First-principles data

gaseous Si(OMe)3(Me-amd), name: (N,N'-dimethylacetamidinato)trimethoxysilane; ωB97X-D3(BJ); Hirshfeld charge on the Si atom 0.54 e; least positive Hirshfeld charge on one methoxo ligand -0.16 e; most positive Hirshfeld charge on one methoxo ligand -0.15 e; Hirshfeld charge on the N,N'-dimethylacetamidinato ligand -0.07 e